Calculated properties

Within DFT-HSE06, Ca on Zr's site next to Ta on Zr's site in monoclinic ZrO2 in P21/c (charge 0, spin 1/2, about C1 symmetry, nucleus: O with 3 Zr at 2.04 to 2.18 Å, 2.8 Å from the atom with the most spin) (remark: this charge is never the stable one) is found to have an isotropic ¹⁷O hyperfine constant A<sub>iso</sub> of -7.00 MHz, a ¹⁷O dipolar hyperfine coupling T (A∥ = a<sub>iso</sub> + 2T) of -7.26 MHz, an oxygen-17 quadrupole coupling constant (QCC) of -1.05 MHz, a η<sub>Q</sub> of 0.48, a spin density integrated over the atom's Voronoi cell of 0.041 electrons and a l = 0 projected spin population in the atom's PAW sphere of 0.001 electrons. A Si–Y defect pair (Si<sub>Hf</sub>–Y<sub>Hf</sub>) in hafnia (HfO<sub>2</sub>) in Pca2<sub>1</sub> (charge 0, spin 1/2, about C1 symmetry, nucleus: O with 3 Hf at 2.08 to 2.22 Å and 1 O at 2.19 Å, 2.19 Å from the atom with the most spin) was studied in PBEsol on HSE06 geometries (remark: a lower, rearranged state exists; the electron may be partly the host's own), where its isotropic ¹⁷O hyperfine constant A<sub>iso</sub> equals -44.8 MHz, its ¹⁷O dipolar hyperfine coupling T (A∥ = a<sub>iso</sub> + 2T) equals -54.6 MHz, its oxygen-17 quadrupole coupling constant (QCC) equals -4.15 MHz and its spin density integrated over the atom's Voronoi cell equals 0.346 electrons. Within DD-PBE0 on HSE06 geometries, a Hf–P defect pair (Hf<sub>Si</sub>–P<sub>Si</sub>) in low quartz (silica) (charge 0, spin 1/2, about C1 symmetry, nucleus: O with 1 Si at 1.62 Å and 1 P at 1.65 Å, 1.65 Å from the atom with the most spin) (remark: this charge is never the stable one) is found to have an isotropic ¹⁷O hyperfine constant A<sub>iso</sub> of -182 MHz, a ¹⁷O dipolar hyperfine coupling T (A∥ = a<sub>iso</sub> + 2T) of -21.9 MHz, an oxygen-17 quadrupole coupling constant (QCC) of -6.59 MHz and a spin density integrated over the atom's Voronoi cell of 0.141 electrons. A N–vacancy defect pair (N<sub>O</sub>–Va<sub>O</sub>) in magnesium oxide (MgO) in Fm-3m (charge 0, spin 1/2, about C2v symmetry, nucleus: O with 6 Mg at 2.06 to 2.14 Å, 3.68 Å from the atom with the most spin, mean of 4 alike) was studied in DFT-HSE06, where its isotropic ¹⁷O hyperfine constant A<sub>iso</sub> equals -8.02 MHz, its ¹⁷O dipolar hyperfine coupling T (A∥ = a<sub>iso</sub> + 2T) equals -2.00 MHz, its oxygen-17 quadrupole coupling constant (QCC) equals 0.71 MHz, its η<sub>Q</sub> equals 0.73, its spin density integrated over the atom's Voronoi cell equals 0.012 electrons and its l = 0 projected spin population in the atom's PAW sphere equals 0.001 electrons. A Mg–Si defect pair (Mg<sub>Al</sub>–Si<sub>Al</sub>) in theta-aluminum oxide (charge +1, spin 1/2, on the Al site with 4 O at a mean 1.77 Å and the Al site with 6 O at a mean 1.93 Å, about C1 symmetry, nucleus: O with 2 Al at 1.83 to 1.96 Å and 1 Mg at 2.12 Å, with the most spin) was studied in DD-PBE0 on HSE06 geometries (remark: HSE06, which gave the structure, may spread the hole too far), where its isotropic ¹⁷O hyperfine constant A<sub>iso</sub> equals -57.9 MHz, its ¹⁷O dipolar hyperfine coupling T (A∥ = a<sub>iso</sub> + 2T) equals -129 MHz, its oxygen-17 quadrupole coupling constant (QCC) equals -15.0 MHz and its spin density integrated over the atom's Voronoi cell equals 0.863 electrons. A Ni substitutional on Ti in rutile (titanium dioxide) (charge -2, spin 1, about D2h symmetry, nucleus: O with 3 Ti at 1.94 to 1.97 Å, 4.53 Å from the atom with the most spin, mean of 2 alike) was studied in DFT-HSE06, where its isotropic ¹⁷O hyperfine constant A<sub>iso</sub> equals -0.33 MHz, its ¹⁷O dipolar hyperfine coupling T (A∥ = a<sub>iso</sub> + 2T) equals -0.25 MHz, its oxygen-17 quadrupole coupling constant (QCC) equals 1.66 MHz, its η<sub>Q</sub> equals 0.67 and its spin density integrated over the atom's Voronoi cell equals 0.002 electrons. Y on Zr's site next to Y on Zr's site in ZrSiO4 in I41/amd (charge -1, spin 1/2, about Cs symmetry, nucleus: O with 1 Si at 1.61 Å, 1 Y at 2.23 Å and 1 Zr at 2.23 Å, 2.97 Å from the atom with the most spin, mean of 2 alike) was studied in PBEsol on HSE06 geometries, where its isotropic ¹⁷O hyperfine constant A<sub>iso</sub> equals -2.49 MHz, its ¹⁷O dipolar hyperfine coupling T (A∥ = a<sub>iso</sub> + 2T) equals -5.62 MHz and its spin density integrated over the atom's Voronoi cell equals 0.035 electrons. Within r2SCAN on HSE06 geometries, Os on Ga's site in beta-Ga2O3 in C2/m (charge +2, spin 3/2, on the Ga site with 6 O at a mean 2.00 Å, about Cs symmetry, nucleus: O with 2 Ga at 1.90 to 2.06 Å and 1 Os at 1.92 Å, 1.92 Å from the atom with the most spin, mean of 2 alike) (remark: in a test radical the isotropic part was over 25% off the all-electron value) is found to have an isotropic ¹⁷O hyperfine constant A<sub>iso</sub> of -9.62 MHz and a ¹⁷O dipolar hyperfine coupling T (A∥ = a<sub>iso</sub> + 2T) of -5.64 MHz. A Ge–Ge defect pair (Ge<sub>La</sub>–Ge<sub>La</sub>) in A-type lanthana (charge +1, spin 1/2, about C1 symmetry, nucleus: O with 1 Ge at 1.80 Å and 3 La at 2.52 to 2.72 Å, 1.8 Å from the atom with the most spin, mean of 2 alike) was studied in PBEsol on HSE06 geometries (remark: this charge is never the stable one), where its isotropic ¹⁷O hyperfine constant A<sub>iso</sub> equals -37.8 MHz, its ¹⁷O dipolar hyperfine coupling T (A∥ = a<sub>iso</sub> + 2T) equals -15.7 MHz, its oxygen-17 quadrupole coupling constant (QCC) equals -4.81 MHz and its spin density integrated over the atom's Voronoi cell equals 0.099 electrons. A W–Y defect pair (W<sub>Hf</sub>–Y<sub>Hf</sub>) in ordered Hf<sub>0.5</sub>Zr<sub>0.5</sub>O<sub>2</sub> in Pc (polar orthorhombic phase, Hf and Zr in alternate (001) planes, charge -1, spin 1, about C1 symmetry, nucleus: O with 1 W at 2.06 Å, 2 Zr at 2.11 to 2.22 Å and 1 Y at 2.35 Å, 2.06 Å from the atom with the most spin) was studied in DD-PBE0 on HSE06 geometries, where its isotropic ¹⁷O hyperfine constant A<sub>iso</sub> equals 0.86 MHz, its ¹⁷O dipolar hyperfine coupling T (A∥ = a<sub>iso</sub> + 2T) equals 2.68 MHz, its oxygen-17 quadrupole coupling constant (QCC) equals -2.64 MHz and its spin density integrated over the atom's Voronoi cell equals 0.065 electrons. A Cr substitutional on Sn in rutile tin dioxide in P4<sub>2</sub>/mnm (charge -1, spin 3/2, about D2h symmetry, nucleus: O with 1 Cr at 2.02 Å and 2 Sn at 2.03 to 2.04 Å, 2.02 Å from the atom with the most spin, mean of 4 alike) was studied in DFT-HSE06, where its isotropic ¹⁷O hyperfine constant A<sub>iso</sub> equals 3.25 MHz, its ¹⁷O dipolar hyperfine coupling T (A∥ = a<sub>iso</sub> + 2T) equals -1.19 MHz, its oxygen-17 quadrupole coupling constant (QCC) equals 6.27 MHz, its η<sub>Q</sub> equals 0.38, its spin density integrated over the atom's Voronoi cell equals 0.014 electrons and its l = 0 projected spin population in the atom's PAW sphere equals -0.001 electrons. As on Ge's site next to N on O's site in rutile GeO2 in P42/mnm (charge +1, spin 1/2, about Cs symmetry, nucleus: O with 1 As at 1.86 Å and 2 Ge at 1.93 Å, 2.63 Å from the atom with the most spin, mean of 2 alike) was studied in PBEsol on HSE06 geometries, where its isotropic ¹⁷O hyperfine constant A<sub>iso</sub> equals -4.62 MHz, its ¹⁷O dipolar hyperfine coupling T (A∥ = a<sub>iso</sub> + 2T) equals -6.06 MHz, its oxygen-17 quadrupole coupling constant (QCC) equals 7.96 MHz and its spin density integrated over the atom's Voronoi cell equals 0.034 electrons.